DFT results

r²SCAN predicts that Hf2GeSb in P63/mmc has a worst-axis resistivity scaling figure of merit ρ_0 × λ of 53.8 ×10⁻¹⁶ Ω m².

r²SCAN predicts that Rb2Pd3HfS6 in Fmmm has a r²SCAN energy gap without spin-orbit interaction of 1.41 eV.

r²SCAN predicts that Na2HPO3 in P21/c has an energy above the hull (EAH) of 0.0 meV/atom, an atomisation energy per atom of 4.34 eV per atom and a volumetric mass density of 2.50 g/cm^3.

r2SCAN shifted to the HSE06 gap predicts that Ba2CuUO6 in I4/m has a photon energy at which the direct absorption coefficient reaches 1 μm⁻¹ of 3.28 eV, a computed absorption onset relative to the band gap of 0.12 eV, a photon energy at which the direct absorption coefficient reaches 10 μm⁻¹ of 4.17 eV, a 589 nm absorption coefficient due to k-conserving transitions of 0.00 per μm and a photovoltaic efficiency limit of a 0.5 μm film from direct optical transitions of 2.0 %.

r²SCAN predicts that CaTa₆C₃S₆ in C2/m has a wavelength of the dip in reflectivity of 670 nm and a reflectance at the dip of 24 %.

r²SCAN predicts that Rb2NaRhH6 in P-3m1 has a r²SCAN energy gap without spin-orbit interaction of 3.32 eV.

r²SCAN gives Ca₂Ni₃PtSi₄ in P4̄m2 an imaginary dielectric function ε_2 (interband only) at 3 eV of 8.1 and an imaginary dielectric function ε_2 (interband only) at 5 eV of 6.3.

r²SCAN predicts that Ni2PdPt in P4/mmm has an ω_p of 6.64 eV, a Fermi-surface rms average of v_F of 4.21 ×10⁵ m/s, a ρ_0 × λ of 5.95 ×10⁻¹⁶ Ω m², a ħω_p,min of 6.53 eV, a maximum plasma energy ħω_p of 6.69 eV and a ρλ along the most favorable axis of 5.88 ×10⁻¹⁶ Ω m².

r²SCAN predicts that Sr₃Mg₂Sn₄ in C2/m has an avg. Bader charge (Sr) of 1.35 e, an avg. Bader charge (Mg) of 1.42 e and an avg. Bader charge (Sn) of -1.72 e.

r²SCAN predicts that SrAlF₆ in R3̄m has an absolute value of the nuclear quadrupole coupling constant of aluminum of 1.53 MHz, a highest-frequency Al NQR line of 0.459 MHz, a zz component of the F electric-field-gradient tensor in its principal axis system of -5.73 ×10²¹ V/m² and a (V_xx − V_yy)/V_zz at the F site of 0.36.

r²SCAN predicts that half-Heusler DyNiSb (remark: 4f levels left out) has an energy above the hull (EAH) of 0.0 meV/atom, a volumetric mass density of 9.07 g/cm^3 and a SOC-corrected formation energy of -1.014 eV per atom.

r²SCAN gives SrAgSn₂ in Cmcm an absorption cross section per unit volume of a small sphere in water from 400 to 700 nm of 19 μm²/μm³ and an absorption cross section per unit volume of a small sphere in water from 700 to 1350 nm of 7.0 μm²/μm³.

r2SCAN+U predicts that CsPu₂Cl₁₁ in Ibam has a closest Pu–Cl contact distance of 2.47 Å and a closest Cs–Cl contact distance of 3.64 Å.

r2SCAN+rVV10 predicts that C₁₆H₁₅N₅O in P1̄ has an electron effective mass at 3° from the b axis of 7.7 m0 and a m_e* at 2° from a of 37 m0.

r²SCAN predicts that Zr₈FeIr₃ in C222 has an avg. Bader charge (Zr) of 1.10 e, an avg. Bader charge (Fe) of -1.55 e and an avg. Bader charge (Ir) of -2.43 e.

r2SCAN+rVV10 predicts that AlAsS3 in C2/m has an energy above the hull (EAH) of 91 meV/atom, an atomisation energy per atom of 3.83 eV per atom and a volumetric mass density of 2.84 g/cm^3.